{"formula": "diamond cubic Si", "sg": "Fd-3m, #227", "case": "substitutional Ni dopant, charge -1, spin 1/2, about Cs symmetry, nucleus: Ni with 4 Si at 2.23 to 2.27 Å, part of the defect and with the most spin", "xc": "PBEsol on HSE06 geometries", "remark": "not checked against measurements; not the lowest state that a search found; the ground state is unsure", "nickel-61 quadrupolar coupling constant CQ [MHz]": -32.8}